Simulation summary

Q: What does RPBE on rescaled r²SCAN geometries give for an unsupported 2.92-nm-thick nanosheet with (110) faces, made of W (space group Im-3m) (number of atomic layers N = 13) (remark: not checked against measurements)?
A: The per-atom excess energy E_exc vs. bulk (0 K) is 0.216 eV per atom and the energy relative to bulk, normalised to the nominal surface area (T = 0 K) is 3.10 J m-2.

Task: estimate the r2SCAN result for a free-standing 0.91 nm thick (010) film of TiSi (space group Pnma) (5 atomic layers) (remark: not checked against measurements).
Answer: per-atom excess energy E_exc vs. bulk (0 K) 0.406 eV per atom and energy relative to bulk, normalised to the nominal surface area (T = 0 K) 2.00 J m-2

Q: What does PBEsol give for an unsupported 1.11-nm-thick nanosheet with (110) faces, made of Pt (space group Fm-3m) (number of atomic layers N = 8) (remark: not checked against measurements)?
A: The per-atom excess energy E_exc vs. bulk (0 K) is 0.390 eV per atom and the energy relative to bulk, normalised to the nominal surface area (T = 0 K) is 2.30 J m-2.

Q: What does r2SCAN give for an unsupported 0.8-nm-thick nanosheet with (100) faces, made of Al (space group Fm-3m) (number of atomic layers N = 4) (remark: not checked against measurements)?
A: The per-atom excess energy E_exc vs. bulk (0 K) is 0.272 eV per atom and the energy relative to bulk, normalised to the nominal surface area (T = 0 K) is 1.10 J m-2.

Q: What does RPBE on rescaled r²SCAN geometries give for an isolated [110] wire in vacuum, 0.48 nm in diameter, of Cu (space group Fm-3m) (4 atoms per period) (remark: not checked against measurements)?
A: The per-atom excess energy E_exc vs. bulk (0 K) is 0.797 eV per atom and the energy relative to bulk, normalised to the nominal surface area (T = 0 K) is 1.27 J m-2.

Q: What does PBEsol on rescaled r²SCAN geometries give for an isolated [111] wire in vacuum, 1.31 nm in diameter, of Au (space group Fm-3m) (55 atoms per period) (remark: not checked against measurements)?
A: The per-atom excess energy E_exc vs. bulk (0 K) is 0.409 eV per atom and the energy relative to bulk, normalised to the nominal surface area (T = 0 K) is 1.25 J m-2.

Q: What does RPBE on rescaled r²SCAN geometries give for an unsupported 0.59-nm-thick nanosheet with (101) faces, made of WSi2 (space group I4/mmm) (atomic layers: 6, termination: Si on W (both surfaces), as-cut outer layer spacing: 0.99 Å) (remark: not checked against measurements)?
A: The per-atom excess energy E_exc vs. bulk (0 K) is 0.588 eV per atom and the energy relative to bulk, normalised to the nominal surface area (T = 0 K) is 2.05 J m-2.

Q: What does r2SCAN give for an isolated [100] wire in vacuum, 1.17 nm in diameter, of RuAl (space group Pm-3m) (24 atoms per unit cell, composition Al12Ru12) (remark: not checked against measurements; magnetic here, unlike the bulk, perhaps spuriously)?
A: The per-atom excess energy E_exc vs. bulk (0 K) is 0.772 eV per atom and the energy relative to bulk, normalised to the nominal surface area (T = 0 K) is 2.72 J m-2.